| Crystal | Space group | Case | expt. | Method | Result |
|---|---|---|---|---|---|
| Ca2MgRh2 | Immm, #71 | - | - | DFT-r2SCAN | ρ 4.85 g/cm³; E_compound − E_competing phases -22 meV/atom; cohesive energy (E_coh) 3.78 eV/atom; DOS at EF 0.40 per eV per atom |
| HfSe | P-6m2 | - | - | DFT-r2SCAN | ρ 11.06 g/cm³; E_compound − E_competing phases -61 meV/atom; cohesive energy (E_coh) 5.78 eV/atom; DOS at EF 0.06 per eV per atom |
| Ta2Ge3 | I4/mmm, #139 | - | - | DFT-r2SCAN | ρ 11.79 g/cm³; E_compound − E_competing phases 235 meV/atom; cohesive energy (E_coh) 5.54 eV/atom; DOS at EF 0.37 per eV per atom |
| LaGdUO6 | P-3m1, #164 | - | - | DFT-r2SCAN | ρ 8.43 g/cm³; E_compound − E_competing phases 10 meV/atom; cohesive energy (E_coh) 7.05 eV/atom |
| CsTh6Zn2Al7Si7As2 | P-6m2, #187 | spin-unpolarized | - | DFT-r2SCAN | ρ 6.47 g/cm³; cohesive energy (E_coh) 4.66 eV/atom; DOS at EF 0.469 per eV per atom |
| ordered Hg0.2Cd0.8Se | P3m1, #156 | - | - | r2SCAN+rVV10 | ρ 6.08 g/cm³; E_compound − E_competing phases 7 meV/atom; cohesive energy (E_coh) 2.58 eV/atom |
| Pd3B | P6322, #182 | - | Pd3B (Pnma): density 10.925 g/cm³ (X-ray) | DFT-r2SCAN | ρ 10.33 g/cm³; E_compound − E_competing phases 14 meV/atom; cohesive energy (E_coh) 4.87 eV/atom; DOS at EF 0.34 per eV per atom |
| Hg3GaF6 | R-3m | - | - | r2SCAN+rVV10 | ρ 7.49 g/cm³; E_compound − E_competing phases 128 meV/atom; cohesive energy (E_coh) 2.93 eV/atom |
| Zr2Pb2C | P-3m1, #164 | - | - | DFT-r2SCAN | ρ 8.92 g/cm³; cohesive energy (E_coh) 5.42 eV/atom; DOS at EF 0.751 per eV per atom |
| CrSe2 | Fd-3m, #227 | - | - | r2SCAN+rVV10 | ρ 5.61 g/cm³; E_compound − E_competing phases 71 meV/atom; cohesive energy (E_coh) 3.68 eV/atom; DOS at EF 0.79 per eV per atom |
| ordered Sr0.5Ca0.5O2 | C2, #5 | - | - | r2SCAN+rVV10 | ρ 3.89 g/cm³; E_compound − E_competing phases 21 meV/atom; cohesive energy (E_coh) 4.75 eV/atom |
| NaCo2O4 | P21/m | - | - | r2SCAN+U+rVV10 | ρ 4.58 g/cm³; E_compound − E_competing phases 1 meV/atom |